tetragonal LaOF (P4/nmm); HSE; calculated lowest direct bandgap: 6.497 eV
Ag4Ge2S4TeSe (Cm), -1% biaxial strain in the (001) plane; HSE; calculated lowest direct bandgap: 1.461 eV
ordered CdS0.75Te0.125Se0.125 (Pm, #6); mBJ; calculated lowest direct bandgap: 2.298 eV
COS (R3m), at 2 GPa; r2SCAN+D3(BJ); calculated lowest direct bandgap: 4.879 eV